tetragonal GdO4V (space group P4/nbm, No. 125), under uniaxial strain of -3% in the [110] direction by r²SCAN → lowest Γ-point phonon frequency excluding acoustic modes (imaginary reported as negative) 105.8 1/cm